With DD-RSH-CAM, we obtain for an In-on-Ge substitution in alpha-quartz germanium(IV) oxide a nearest-neighbour distance dNN of In (neighbour: O), charge +3 of 1.94 Å, a distance of the In atom from the lattice site, charge +3 of 2.05 Å, a nearest-neighbour distance dNN of In (neighbour: O), charge 0 of 1.95 Å, a distance of the In atom from the lattice site, charge 0 of 0.48 Å, a nearest-neighbour distance dNN of In (neighbour: O), charge -1 of 1.99 Å and a distance of the In atom from the lattice site, charge -1 of 0.14 Å.

With r²SCAN, we obtain for an In-on-Ga substitution in alpha-gallium sesquioxide (remark: this charge state isn't settled) a nearest-neighbour distance dNN of In (neighbour: O), charge +1 of 2.03 Å and a distance of the In atom from the lattice site, charge +1 of 0.13 Å.

With r²SCAN, we obtain for an In-on-Al substitution in corundum (aluminum(III) oxide) a nearest-neighbour distance dNN of In (neighbour: O), charge 0 of 2.01 Å, a distance of the In atom from the lattice site, charge 0 of 0.16 Å, a nearest-neighbour distance dNN of In (neighbour: O), charge -2 of 2.16 Å and a distance of the In atom from the lattice site, charge -2 of 0.56 Å.

With DD-RSH-CAM, we obtain for an In-on-Si substitution in hafnium(IV) silicate (I4₁/amd, #141) (remark: this charge state isn't settled) a nearest-neighbour distance dNN of In (neighbour: O), charge +3 of 1.94 Å, a distance of the In atom from the lattice site, charge +3 of 1.68 Å, a nearest-neighbour distance dNN of In (neighbour: O), charge +2 of 1.91 Å, a distance of the In atom from the lattice site, charge +2 of 1.43 Å, a nearest-neighbour distance dNN of In (neighbour: O), charge -1 of 1.94 Å and a distance of the In atom from the lattice site, charge -1 of 0.00 Å.

Calculations on an In-on-Ti substitution in anatase titanium(IV) oxide (I4₁/amd, #141) with DD-RSH-CAM (remark: this charge state isn't settled) yield a nearest-neighbour distance dNN of In (neighbour: O), charge +3 of 2.02 Å, a distance of the In atom from the lattice site, charge +3 of 0.16 Å, a nearest-neighbour distance dNN of In (neighbour: O), charge +2 of 2.03 Å, a distance of the In atom from the lattice site, charge +2 of 0.14 Å, a nearest-neighbour distance dNN of In (neighbour: O), charge 0 of 2.07 Å and a distance of the In atom from the lattice site, charge 0 of 0.03 Å.

Calculations on an In-on-Zr substitution in lead zirconate titanate 50/50 (R3m, #160) with DD-RSH-CAM (remark: this charge state isn't settled) yield a nearest-neighbour distance dNN of In (neighbour: O), charge +3 of 2.09 Å, a distance of the In atom from the lattice site, charge +3 of 0.24 Å, a nearest-neighbour distance dNN of In (neighbour: O), charge +2 of 2.02 Å, a distance of the In atom from the lattice site, charge +2 of 0.46 Å, a nearest-neighbour distance dNN of In (neighbour: O), charge -1 of 2.08 Å and a distance of the In atom from the lattice site, charge -1 of 0.07 Å.